Calculated properties

1. orthorhombic CsGaH<sub>4</sub> (cesium gallium hydride) (space group Pnma, no. 62): DFT-PBEsol volumetric mass density 3.12 g/cm³
2. TiP-type ZrAs (space group P6<sub>3</sub>/mmc, no. 194): DFT-r2SCAN ΔE<sub>f</sub> -1.33 eV/atom
3. monoclinic NaLi<sub>5</sub>B<sub>2</sub>N<sub>4</sub> (space group P2/c, no. 13): DFT-r2SCAN ΔE<sub>f</sub> -0.91 eV/atom
4. Ba6Pd (space group P21/m): DFT-r2SCAN ΔE<sub>f</sub> -0.19 eV/atom